First-principles data

* InAlSb2 (P-4m2), neutral In vacancy, 32-atom cell, from the pure elements: DFT (LDA) (remark: doubtful) formation energy 2.49 eV